Calculated properties

At the LDA level, Cu2GaAlO4 (space group P-3m1) (-1% uniaxial strain along [11-20]) shows a mean atomic volume of 10.1 Å³/atom.